crystal & symmetry & system & method & remark & highest-frequency Γ mode without LO–TO splitting [cm-1] \\
\hline
Hf₂C & #164 & keeping the Ta₂C lattice & PBEsol & without LO-TO splitting & 649 \\
Mg₂Sn₃ & #166 & keeping the Mg₂In₃ lattice & HSE06 & without LO-TO splitting & 252 \\
MgHgZn₂S₄ & #115 & - & HISS & without LO-TO splitting & 394 \\
CaSiO3 & P212121 & - & PBEsol & without LO-TO splitting & 1042 \\